Computed values

aqueous cleavage of the Si-H bond of SiH-H on an edge of a ten-atom cage cut from silicon and capped with H, as on a (100) face (a cluster model of silicon) by HF2⁻ with NH4⁺, associative reaction path, 1 M etchant as a preformed complex, 3 added explicit waters by ωB97M-V/SMD//B3LYP-D4 (remark: this method missed its lab check) -> ΔG‡ at 25 °C (maximum rise in G from the reactants or any prior minimum) 84.2 kJ/mol, base-10 logarithm of the per-bond Eyring rate in s⁻¹ at 25 °C and a pre-associated etchant concentration of 1 mol L⁻¹ -2.0
N-site-doped InN (P63mc, [Te]/([Te]+[N]) = 6.25%, N_Te = 2.0×10²¹ cm⁻³), without spin-orbit coupling, periodic arrangement of neutral dopant atoms, undoped bulk r2SCAN cell dimensions by DFT-r2SCAN (remark: not checked against measurements) -> free-electron-to-donor ratio n/N_D 1
a-InGaO (In:Ga = 3:1), In atom (neighbours O at 2.07, 2.19, 2.21, 2.24 and 2.31 Å; H at 1.80 Å; nearest metal Ga at 3.07 Å; 1.8 Å from the defect) at interstitial H (charge -1; as H on metal; nearest metals In at 1.8 Å, In at 1.9 Å, In at 2.9 Å, In at 3.2 Å and In at 3.3 Å) by LAK ΔSCF on r2SCAN geometries (remark: not checked against measurements; a learned potential made the glass; usually not the lowest form at this charge; without the cell's charged background, about 0.2 eV higher per unit of positive charge) -> ΔE_B(In 3d) with respect to the pristine-film In average -0.44 eV
BaF2 (Fm-3m), C1 (fluorite) structure, fully relaxed tensile deformation in the [110] direction by DFT-PBEsol (remark: the same calculation in r2SCAN missed its lab check; in r2SCAN an instability sets in before the peak) -> tensile σ_ideal (first true-stress peak) 8.75 GPa
low-cristobalite SiO2(101) (single-silanol coverage: 4.9 nm⁻²), band of the antisymmetric deformation of CH3 bonded to O (4 modes per cell) at the reacting site after the step O-Hf(OMe)3* → O-HfH(OMe)2* + H2C=O (earlier: Hf(OMe)4 monomer binds at O-H and loses OMe as MeOH), 1.6 nm² per periodic cell by r2SCAN+rVV10 (remark: such values missed their lab check in r2SCAN+rVV10; the product may have lower forms) -> harmonic freq. (intensity-weighted avg.) 1487 cm⁻¹, harmonic frequency with H replaced by D 1072 cm⁻¹
MoC (P-6m2), Be in solid solution, Δμ_i ≤ 0 and vacancy E_f ≥ 0 as the only bounds on the rich limits, no limits from other compounds by DFT-r2SCAN (remark: this method missed its lab check) -> Q (V_Mo mechanism, equilibrium, Mo-rich, from the most stable site) 11.76 eV, Mo-rich equilibrium activation enthalpy of diffusion via V_C, with its most stable site as the zero of energy 6.17 eV, C-rich equilibrium activation enthalpy of diffusion via V_Mo, with its most stable site as the zero of energy 10.90 eV, Q (V_C mechanism, equilibrium, C-rich, from the most stable site) 7.02 eV
wurtzite GaN, Au substitutional on Ga (Au_{Ga}), charge +1, spin 3/2, about C3v symmetry, nucleus: N with 4 Ga at 1.93 to 1.96 Å, 4.93 Å from the atom with the most spin, mean of 6 alike by r2SCAN on HSE06 geometries -> C_Q(¹⁴N) 0.15 MHz, local spin population from Voronoi analysis 0.032 electrons
substitutional Sn on the Si site near the Si3N4 surface covered with SiO2, 1.2 Å deep in the a-SiO2 layer measured from interface 2, bonded to 1 N and 3 O by DFT-HSE06 (remark: one site in one model; this method missed its lab check) -> vertical CTL (0 → -1) referenced to the VBM of a-Si3N4 4.23 eV, reorganisation energy released in charge state -1 after vertical charge transition from 0 1.63 eV, vertical CTL (-1 → 0) referenced to the VBM of a-Si3N4 0.97 eV, reorganisation energy released in charge state 0 after vertical charge transition from -1 1.63 eV, offset ΔQ of the potential energy minima in the configuration coordinate diagram, 0/-1 5.1 amu^½ Å
a shorted capacitor of polar (Pca21) Hf0.5Zr0.5O2 (111) between Ru(0001) electrodes, 6 cation planes thick, ordered alloy, hcp Ru strained to fit the film, abrupt single-domain model, polarization counted from cubic fluorite, with Ge in place of all the outermost cations at its top interface, polarized toward the top interface by HSE06 band edges on the r2SCAN+rVV10 line-up (remark: this method missed its lab check; the film became distorted at an interface) -> electron Schottky barrier height with polarization pointing away from the interface 2.25 eV, Schottky barrier for electrons Φ_Bn (P toward the contact) 2.72 eV, Φ_p (P pointing away from the interface) 3.48 eV, hole Schottky barrier height with polarization pointing toward the interface 3.01 eV
melt-quenched amorphous InGaZnO4 (quench rate 270 K/ps), O atom (bonded to 1 Ga and 3 Zn; 2.89 Å from the defect) at an O vacancy (charge +2; the missing O was bonded to 1 In, 1 Ga and 1 Zn; nearest metals Zn at 1.9 Å, In at 2.2 Å, Zn at 2.5 Å, Ga at 3.1 Å and Zn at 3.4 Å) by DFT-r2SCAN (remark: not checked against measurements; a learned potential made the glass; includes a lasting rearrangement of the glass; without the cell's charged background, about 0.2 eV higher per unit of positive charge; with the core hole its sign may differ) -> O 1s XPS binding energy shift (initial-state approximation) referenced to the mean of all O sites in the defect-free film -0.02 eV, O 1s binding energy shift in the initial-state approximation, relative to the same atom without the defect 0.08 eV
interstitial O near the interface of SiO2 on Si0.75Ge0.25(001) strained to Si, 2.4 Å into the amorphous SiO2 from interface 1, bonded to 2 Si at charge 0, bonded to 2 Si at charge -2, Fermi level at the VBM of Si0.75Ge0.25, against O2 molecules by DFT-HSE06 (remark: one site in one model; the defect moves or rebonds away from this site; its depth differs with its charge; not checked against measurements) -> formation energy of the -1 charge state 1.46 eV
Ga-site-doped GaN (P63mc, [Ti]/([Ti]+[Ga]) = 2.78%, N_Ti = 1.2×10²¹ cm⁻³), dopants neutral and periodically arranged, cell fixed at undoped r2SCAN, Wyckoff site symmetry m, no SOC by HSE06 on r2SCAN geometries (remark: not checked against measurements; another form is close in energy, and other methods may prefer it; other states lie between the host-like edges) -> calculated occupied–unoccupied gap of the doped cell on the sampled k-grid 0.757 eV
bixbyite-phase Y2O3(111) after hydroxylation, with 3.1 OH/nm² in bridging positions, O atom (in C2F3O2; bonded to C, and to 2 Y of the surface) of the adsorbed product of the step OH* + CF3COOH → O2CCF3* + H2O, at a coverage of 0.52/nm² by HSE06 ΔSCF on r2SCAN+rVV10 geometries (remark: not checked against measurements; the product may have lower forms) -> O 1s core-electron binding energy shift (ΔCEBE) relative to O bound to C in an isolated CF3COOH molecule -2.85 eV
reaction WOF4* + Si* → WOF3* + SiF* on Si-terminated tetragonal WSi2(112) precovered with 12.9 O per nm², slab cell with a surface area of 1.24 nm² by harmonic transition-state theory on rev-vdW-DF2 (remark: this method missed its lab check on clean surfaces' barriers; the surface itself rearranges; the layer rearranges into a higher form than its reference, and a lower one may exist; the barrier may be too high, as the path starts above the reactants' lowest state; may include a further rebuilding of the surface) -> common logarithm of the rate constant of the back reaction in s⁻¹ per site, at 300 °C and unit coverages -11.0
perovskite-type SrTiO3 in which neodymium replaces 2 of the strontium atoms and aluminum replaces 2 of the titanium atoms in 8 formula units, one fully relaxed SQS supercell, Cm symmetry, a_pc ≤ b_pc ≤ c_pc by r2SCAN+rVV10 (remark: not checked against measurements; functionals disagree on whether it's polar; omits the quantum motion that keeps real SrTiO3 non-polar; includes local shifts around the defects) -> average polar displacement of Ti along a 0.010 Å, polar displacement parallel to b averaged over titanium sites 0.002 Å, mean polar off-centring of titanium along the c axis 0.002 Å
non-crystalline In–Ga–Zn oxide with [In]:[Ga]:[Zn] = 2:3:1, Zn atom (bonded to 4 O at 1.89 to 2.34 Å), sample 3, generated by quenching, no defect introduced by HSE06 on r2SCAN geometries (remark: such values missed their lab check; a learned potential made the glass) -> C_Q(⁶⁷Zn) 30.0 MHz
θ-Al2O3 (C2/m), Hf on Al's site, on the Al site with 6 O neighbours at a mean 1.93 Å, net spin 0 μB at charge +1 and 1 μB at charge 0 by DFT-r2SCAN (remark: such barriers missed their lab check, and real ones can be far lower) -> hole capture barrier E_b (classical, CCD, initial charge state q = 0) 1.36 eV
wz-CdS (P6_3mc) with Ga substituting on 6.25% of the Cd sites, 1.2×10²¹ cm⁻³, ordered neutral dopants, r2SCAN+rVV10 lattice parameters of the pristine host, spin-orbit coupling neglected by TASK on r2SCAN geometries (remark: not checked against measurements) -> calculated host bandgap before doping 2.802 eV
Nb (Im-3m), free-standing (110) slab, 1.17 nm thick,, thickness: 5 atomic layers, top-side adsorbate: ordered F at 6.4 atoms/nm², temperature: 300 K, transport direction: [1-1-1], partitioning: atomic-sphere projection by DFT-r2SCAN -> fraction of the ballistic conductance carried by the adsorbed F atoms 0.5 %, fraction of the ballistic conductance carried by layer 1 from the top 18.3 %, fraction of the ballistic conductance carried by layer 2 from the top 16.9 %, fraction of the ballistic conductance carried by layer 3 from the top 22.1 %, fraction of the ballistic conductance carried by layer 4 from the top 18.8 %, fraction of the ballistic conductance carried by layer 5 from the top 23.4 %
hydroxylated anatase TiO2(001), OH_t density = 4.7 nm⁻² (t = terminal), reaction O-H* + MgCp2 → O-Mg(C5H5)* + CpH (first ligand exchange), in-plane supercell area 1.28 nm² by RPBE//r2SCAN+rVV10 (remark: r2SCAN+rVV10 missed its lab check on barriers; the path ends above the lowest product, and the step's own rise may be far lower) -> effective energy barrier including the desorption step (largest climb from any state to any later state) 0.77 eV
AlClF* → AlCl* + F* on the Al-terminated D0₂₃ ZrAl3(110) surface by harmonic transition-state theory on rev-vdW-DF2 (remark: this method missed its lab check on barriers) -> log10 k_f(200 °C) in s⁻¹ 7.6, log10 k_f(300 °C) in s⁻¹ 8.6, log10 k_f(400 °C) in s⁻¹ 9.2, common logarithm of the rate constant of the back reaction in s⁻¹ per site, at 300 °C and unit coverages 10.7
amorphous In-Ga-Zn oxide (In:Ga:Zn = 2:1:3), O atom (bonded to 3 In and 1 Zn; 2.91 Å from the defect) at an O vacancy holding one H (charge +1; as H on metal; the missing O was bonded to 2 In and 2 Zn; nearest metals Zn at 1.8 Å, In at 2.0 Å, In at 2.5 Å, Zn at 2.7 Å and In at 3.5 Å) by DFT-r2SCAN (remark: such values missed their lab check; a learned potential made the glass; the sign means little, as η is near 1) -> ¹⁷O QCC (C_Q) -2.73 MHz, quadrupole asymmetry parameter η 0.90
one Ni adatom at the A step of Cu(111), the step with a square microfacet by r2SCAN+rVV10 -> d(Cu)_min at the bottom of the step 2.35 Å, Bader charge at the step's foot 0.03 e, absolute Hirshfeld spin moment at the foot of the step 0.82 Bohr magnetons
bare monoclinic ZrO2(-111) substrate, ordered monolayer of the sulfonic acid C10H5F17O3S (R-SO3H → RSO3* + H*, R = 1H,1H,2H,2H-perfluorodecyl, H* on a surface anion), packing density 2.25 molecules/nm², 1 per supercell by rev-vdW-DF2 (remark: not checked against measurements) -> monolayer formation energy per molecule from the uncoated substrate and the vapor (negative values favorable) -3.56 eV, energy change per unit area on reaction of the gas with the uncoated surface (negative if energy is released) -8.0 eV/nm²
wurtzite ZnO (P63mc), Ag on Zn's site next to a vacancy of Zn, charge +1, spin 1, about C1 symmetry by r2SCAN on HSE06 geometries (remark: the ground state is unsure) -> integrated spin density summed over all Ag sites 0.00 electrons, integrated spin density summed over all O sites 1.83 electrons, integrated spin density summed over all Zn sites 0.17 electrons
AlH2Cp adsorbed on Al/Cu-terminated η2-CuAl(001) (axes b < c < a) by detailed balance with unit sticking on RPBE//rev-vdW-DF2 (remark: the same calculation in rev-vdW-DF2 missed its lab check on binding energies) -> log10 of the rate constant for desorption in s⁻¹ at 200 °C 4.5, log10 of the rate constant for desorption in s⁻¹ at 300 °C 6.8, log10 of the rate constant for desorption in s⁻¹ at 400 °C 8.3
ZrHfO4 (Pc), defect pair of a Sc substitutional on Hf and an O-site vacancy (Sc_{Hf}–V_{O}), at an O site coordinated by 2 Hf and 1 Zr (mean distance 2.11 Å), magnetic moment 1 μB in charge state +2 and 0 μB in charge state +1 by DFT-HSE06 (remark: the host itself traps this carrier about as well) -> E(2+/+) - E_VBM 0.43 eV, E_CBM - E(2+/+) 5.19 eV
SiH3SiH2* on CsCl-structured RuSi(110), Ru/Si-terminated, precovered with 12.3 F nm⁻², slab cell with a surface area of 0.97 nm² by rev-vdW-DF2 (remark: the surface itself rearranges; the layer rearranges into a lower form than its reference; a pose with a barely broken bond is lower; an adsorbate has partly split; an adsorbed state may be short-lived; the layer has a lower arrangement that the search missed; may include a further rebuilding of the surface) -> net QTAIM charge on the adsorbate 0.72 e, ΔΦ_ads -0.63 eV, largest harmonic frequency of the adsorbed species 2217 cm⁻¹
zinc-blende GaAs, defect pair of a Se substitutional on As and an As-site vacancy (Se_{As}–V_{As}), overall spin moment 1 μB when the defect charge is +1, 0 μB when it is 0 by DFT-r2SCAN (remark: one charge is never the lowest (negative U); one vibration describes it poorly; such values missed their lab check) -> effective vibrational quantum ħΩ at charge +1 along the generalized coordinate Q between charge states +1 and 0 8 meV, Huang–Rhys factor for lattice relaxation after the charge-state change +1 → 0, evaluated in charge state 0 32, effective vibrational quantum ħΩ at charge 0 along the generalized coordinate Q between charge states +1 and 0 10 meV, luminescence band width at 0 K for capture of an electron by the defect with charge +1 0.06 eV
aqueous reaction H3PO4 + Si(OH)3(OSc(OH)2(H2O)) → Sc(OH)2(OP(O)(OH)2)(H2O) + Si(OH)4, in pure water, 1 M undissociated molecules, continuum solvation only by PBE0-D3(BJ)/SMD//B3LYP-D4 (remark: checked against only a few measurements) -> ΔG at 25 °C -42.3 kJ/mol
isolated Ta adatom on Au(111) under 1.5% biaxial tensile strain by transition-state theory on RPBE (remark: not checked against measurements; the adatom is metastable, as it's lower once it enters or rearranges the surface; the prefactor is assumed, and may be tenfold off; only a scale, as the barrier is under 3 kT) -> surface-diffusion hop rate per path, lowest-barrier direction, 250 °C 1e+12 s⁻¹, surface-diffusion hop rate per path, lowest-barrier direction, 400 °C 2.3e+12 s⁻¹
gaseous RhCp(vtms)(CO), name: carbonyl(cyclopentadienyl)(vinyltrimethylsilane)rhodium by ωB97X-D3(BJ) -> zero-point energy 6.831 eV